DFT results

We ran r²SCAN on a (110) slab of strontium boride (SrB6) (space group Pm-3m, no. 221) (11.8-Å-thick slab) and found that its mean distance to the nearest neighbour is 1.876 Å, its distance between the film's outermost nuclei is 10.58 Å and its shortest distance between two atoms is 1.610 Å.

When a (100) slab of tantalum nickel arsenide (TaNi7As2) (space group I4/mmm, no. 139) (7.3-Å-thick slab) is calculated with HSE, the work function is 4.5 eV.

We ran DFT-LDA on a neutral Zr-on-Al antisite in Zr6Al2P (space group P31m) (54-atom cell) and found that its density of states within about 0.4 eV of the Fermi level is 0.953 states/eV per atom.

When Os substituting for Fe in TiFeO4 (space group I-4m2) (1 in 5) is calculated with r²SCAN (remark: doubtful), the density of states within about 0.4 eV of the Fermi level is 0.186 states/eV per atom, the spin polarisation near the Fermi level is -9.05 %, the net spin moment of the cell is 16 μB and the largest spin moment on one atom is 3.653 μB.

We ran GGA-PBEsol on the Ta-Nb-W-Co compound TaNbWCo9 (space group C2, no. 5) (remark: doubtful: it relaxed to a cell whose proportions differ from the given one's by over 8%) and found that its density of states within about 0.4 eV of the Fermi level is 0.934 states/eV per atom.

We ran HSE on a (10-10) slab of Cu-Al compound Cu3Al (space group P6_3/mmc, no. 194) (8.9-Å-thick slab) (remark: doubtful) and found that its work function is 4.5 eV.

When a V_Ag⁰ center (4-fold site) in Ba-Mg-Ag-Zn compound Ba2MgAg3Zn4 (space group P-4m2, no. 115) (cell size N_atoms = 30) is calculated with DFT-LDA, the density of states within about 0.4 eV of the Fermi level is 0.562 states/eV per atom.

When the Ir-Al compound IrAl3 (space group P6_3/mmc, no. 194) is calculated with DFT-LDA, the volume is 15 Å³/atom.